{"formula": "rock-salt SnSe", "sg": "Fm-3m", "case": "Nb_Sn, on 1 of 16 sublattice sites", "xc": "DFT-r2SCAN", "a-axis lattice constant [Å]": 5.991, "doped-site bond distance d_avg, averaged over the 6 nearest neighbours [Å]": 2.822, "relative change in volume per atom [%]": -1.565}
{"formula": "BaHfS3", "sg": "Cmmm", "case": "I_S (6-fold site), on 1 of 18 sublattice sites", "xc": "r²SCAN+D3(BJ)", "computed maximum gap around the Fermi energy [eV]": 1.308, "computed HOMO-LUMO gap [eV]": 0.000}
{"formula": "VSe2H", "case": "atomically thin sheet", "xc": "vdW-DF-cx", "valence band maximum below the vacuum level [eV]": 5.96}
{"formula": "ordered Hf0.5Ti0.5Ir2Ga", "sg": "Cmmm", "xc": "WC", "remark": "doubtful: it includes the strain energy of another functional's geometry", "alloy formation enthalpy from the I4/mmm parent compounds TiIr2Ga and HfIr2Ga [meV/atom]": 8.586}